Simulation summary

Ta2N in P-3m1, randomly placed Ta vacancies, 12.1 per 100 lattice sites, or 18% of the Ta sites, atoms at rest, averaged over directions | r²SCAN + Kubo-Greenwood on PBEsol geometries (remark: not checked against measurements) | residual electrical resistivity 232 uOhm cm | ρ$_{res}$/c (c = defect concentration) 19 μΩ cm per % of sites
zirconium nitride (ZrN) in Fm$\bar{3}$m, No. 225, random distribution of O on the N sublattice, concentration 24% on the nitrogen sublattice, 12.0 per 100 sites overall, frozen ions, orientationally averaged | LDA + Kubo-Greenwood on PBEsol geometries (remark: not checked against measurements) | residual electrical resistivity 21.3 uOhm cm | ρ$_{res}$/c (c = defect concentration) 1.8 μΩ cm per % of sites
niobium disilicide (NbSi$_{2}$) in P6$_{2}$22, No. 180, random distribution of niobium vacancies, concentration 37% on the niobium sublattice, 12.2 per 100 sites overall, frozen ions, orientationally averaged | LDA + Kubo-Greenwood on PBEsol geometries (remark: not checked against measurements) | residual electrical resistivity 199 uOhm cm | ρ$_{res}$/c (c = defect concentration) 16 μΩ cm per % of sites
tungsten (W) in Im$\bar{3}$m, No. 229, random distribution of Si on the W sublattice, 6.0 defects per 100 lattice sites, static lattice, directionally averaged | PBEsol + Kubo-Greenwood (remark: not checked against measurements; spin-orbit coupling, which is left out, would probably raise it) | residual electrical resistivity 60.5 uOhm cm | ρ$_{res}$/c (c = defect concentration) 10 μΩ cm per % of sites